crystal & space group & functional & ρλ product along the least favorable axis [×10⁻¹⁶ Ω m²] \\
\hline
Y$_3$Tl$_5$ & Cmcm & DFT (r2SCAN) & 25.5 \\
SrLa$_2$Pd$_2$ & P4/mbm & DFT (r2SCAN) & 24.4 \\